Simulation summary

LiIn2CrF6 (Fm-3m) by r2SCAN with spin–orbit coupling -> spin-only magnetisation 0.25 T
Ca2YZrAs4 (P2/m) by r2SCAN -> cell volume per atom 24.4 Å^3/atom
Tl4CeY3S8 (R-3m) by r2SCAN+rVV10 -> CBM effective mass 1.30 m0
EuMgZn (P-62m) by r2SCAN -> average Eu Bader charge 1.07 e, average Mg Bader charge 1.03 e, average Zn Bader charge -2.10 e